Simulation summary

Q: What does RPBE give for W self-diffusion along the Σ19 (116)[1-10] symmetric tilt grain boundary in bcc W (remark: the same calculation in r2SCAN missed its lab check)?
A: The formation energy of the W vacancy is 1.20 eV and the formation energy of the W self-interstitial is 0.34 eV.